First-principles data

r²SCAN predicts that Sr2GeO4 (P21/m) has a shortest interatomic distance involving Sr of 2.466 angstrom.